[PBE0-D3(BJ)//ωB97X-D3(BJ)] TaH2F2 + F channel of gas-phase TaH2F3 dissociation (remark: not checked against measurements): bond dissociation energy (BDE) at 0 K = 5.68 eV
[ωB97M-V//ωB97X-D3(BJ)] gas-phase dissociation Al(tBu) → Al + tBu (remark: not checked against measurements): bond dissociation energy (BDE) at 0 K = 2.51 eV